First-principles data

With r²SCAN, we obtain for cubic MgZrCuZn [F-43m, cubic] a G of 53.8 GPa, a Young's modulus of 137 GPa, a Poisson's ratio (μ) of 0.27, a ρ of 6.09 g/cc, a bulk modulus of 100 GPa and a universal elastic anisotropy index of 0.79.
Calculations on rhombohedral Mg2NiWO6 [R3, rhombohedral] with r2SCAN+U yield a G of 85.2 GPa, a Young's modulus of 219 GPa, a Poisson's ratio (μ) of 0.28, a ρ of 6.17 g/cc, a bulk modulus of 169 GPa and a universal elastic anisotropy index of 0.10.
Calculations on Ag3Co(CN)6 [P-31m] with r²SCAN yield a G of 10.0 GPa, a Young's modulus of 26.6 GPa, a Poisson's ratio (μ) of 0.32, a ρ of 3.14 g/cc, a bulk modulus of 8.2 GPa and a universal elastic anisotropy index of 20. When it is measured, the bulk modulus is 6.5 GPa.
Calculations on monoclinic InGa7N8 [Cm, monoclinic] with r²SCAN yield a G of 102 GPa, a Young's modulus of 260 GPa, a Poisson's ratio (μ) of 0.27, a ρ of 6.26 g/cc, a bulk modulus of 187 GPa and a universal elastic anisotropy index of 0.12.
Calculations on orthorhombic MnScInS3 [Cmcm, orthorhombic] with r²SCAN yield a G of 19.9 GPa, a Young's modulus of 47.9 GPa, a Poisson's ratio (μ) of 0.20, a ρ of 3.89 g/cc, a bulk modulus of 21.5 GPa and a universal elastic anisotropy index of 2.7.
With r²SCAN, we obtain for Ti8PdAg3 [P4/mmm] a G of 51.9 GPa, a Young's modulus of 137 GPa, a Poisson's ratio (μ) of 0.32, a ρ of 6.69 g/cc, a bulk modulus of 127 GPa and a universal elastic anisotropy index of 1.8.
Calculations on orthorhombic BaAu2InSe4 [I222, orthorhombic] with r2SCAN+rVV10 yield a G of 14.4 GPa, a Young's modulus of 38.6 GPa, a Poisson's ratio (μ) of 0.34, a ρ of 7.45 g/cc, a bulk modulus of 39.3 GPa and a universal elastic anisotropy index of 0.55.
Calculations on tetragonal MgHfMoO6 [P42nm, tetragonal] with r²SCAN yield a G of 88.6 GPa, a Young's modulus of 228 GPa, a Poisson's ratio (μ) of 0.28, a ρ of 6.35 g/cc, a bulk modulus of 174 GPa and a universal elastic anisotropy index of 1.4.
Calculations on rhombohedral ZnAuO2 [R-3m, rhombohedral] with r²SCAN yield a G of 41.3 GPa, a Young's modulus of 114 GPa, a Poisson's ratio (μ) of 0.37, a ρ of 10.1 g/cc, a bulk modulus of 136 GPa and a universal elastic anisotropy index of 3.0.
With r²SCAN, we obtain for tetragonal Mg4Ag3In [P4/mmm, tetragonal] a G of 25.5 GPa, a Young's modulus of 67.6 GPa, a Poisson's ratio (μ) of 0.32, a ρ of 5.84 g/cc, a bulk modulus of 63.5 GPa and a universal elastic anisotropy index of 5.7.
Calculations on TiPtZn [P63/mmc] with r²SCAN yield a G of 57.4 GPa, a Young's modulus of 155 GPa, a Poisson's ratio (μ) of 0.35, a ρ of 11.5 g/cc, a bulk modulus of 168 GPa and a universal elastic anisotropy index of 1.0.
With r²SCAN, we obtain for Zr3Rh4 [R-3] a G of 22.5 GPa, a Young's modulus of 64.8 GPa, a Poisson's ratio (μ) of 0.44, a ρ of 9.55 g/cc, a bulk modulus of 181 GPa and a universal elastic anisotropy index of 14.
With r²SCAN, we obtain for tetragonal CaRhSi3 [I4mm, tetragonal] a G of 39.8 GPa, a Young's modulus of 107 GPa, a Poisson's ratio (μ) of 0.34, a ρ of 4.41 g/cc, a bulk modulus of 109 GPa and a universal elastic anisotropy index of 0.55.
With r²SCAN, we obtain for La10In3Sn3 [P-62m] a G of 22.0 GPa, a Young's modulus of 56.4 GPa, a Poisson's ratio (μ) of 0.28, a ρ of 6.21 g/cc, a bulk modulus of 41.6 GPa and a universal elastic anisotropy index of 0.20.
With r²SCAN, we obtain for LiHoSn [P63mc] a G of 47.4 GPa, a Young's modulus of 112 GPa, a Poisson's ratio (μ) of 0.18, a ρ of 7.08 g/cc, a bulk modulus of 58.4 GPa and a universal elastic anisotropy index of 0.09.
With r²SCAN, we obtain for tetragonal FePtAl2 [P4/mmm, tetragonal] a G of 79.8 GPa, a Young's modulus of 208 GPa, a Poisson's ratio (μ) of 0.30, a ρ of 9.35 g/cc, a bulk modulus of 173 GPa and a universal elastic anisotropy index of 0.44.
Calculations on monoclinic Hf2Ni2Zn3 [C2/m, monoclinic] with r²SCAN yield a G of 63.1 GPa, a Young's modulus of 165 GPa, a Poisson's ratio (μ) of 0.31, a ρ of 10.7 g/cc, a bulk modulus of 143 GPa and a universal elastic anisotropy index of 0.59.
Calculations on monoclinic V4Rh [C2/m, monoclinic] with r²SCAN yield a G of 85.3 GPa, a Young's modulus of 227 GPa, a Poisson's ratio (μ) of 0.33, a ρ of 7.70 g/cc, a bulk modulus of 221 GPa and a universal elastic anisotropy index of 0.16.
With r2SCAN+rVV10, we obtain for monoclinic C5H3CuIN3S [P21/c, monoclinic] a G of 5.2 GPa, a Young's modulus of 13.8 GPa, a Poisson's ratio (μ) of 0.34, a ρ of 2.64 g/cc, a bulk modulus of 10.6 GPa and a universal elastic anisotropy index of 7.4.
With r²SCAN, we obtain for orthorhombic ScCo5Ga7 [Imm2, orthorhombic] a G of 73.4 GPa, a Young's modulus of 187 GPa, a Poisson's ratio (μ) of 0.27, a ρ of 7.80 g/cc, a bulk modulus of 135 GPa and a universal elastic anisotropy index of 0.08.
With r2SCAN+U, we obtain for ZnNi4O5 [Immm] a G of 100 GPa, a Young's modulus of 259 GPa, a Poisson's ratio (μ) of 0.29, a ρ of 6.82 g/cc, a bulk modulus of 209 GPa and a universal elastic anisotropy index of 0.06.
With r²SCAN, we obtain for tetragonal TaNi2Al5 [I4/mmm, tetragonal] a G of 97.0 GPa, a Young's modulus of 241 GPa, a Poisson's ratio (μ) of 0.24, a ρ of 6.55 g/cc, a bulk modulus of 154 GPa and a universal elastic anisotropy index of 0.20.
Calculations on orthorhombic Au4Al [Cmmm, orthorhombic] with r²SCAN yield a G of 16.2 GPa, a Young's modulus of 46.7 GPa, a Poisson's ratio (μ) of 0.44, a ρ of 15 g/cc, a bulk modulus of 127 GPa and a universal elastic anisotropy index of 25. Measurements on Au4Al (cubic) find a density of 16.38 g/cm³ (X-ray density from lattice constant).
Calculations on tetragonal Ag4AuTe5 [I4/m, tetragonal] with r2SCAN+rVV10 yield a G of 21.4 GPa, a Young's modulus of 57.9 GPa, a Poisson's ratio (μ) of 0.35, a ρ of 8.67 g/cc, a bulk modulus of 64.2 GPa and a universal elastic anisotropy index of 3.0.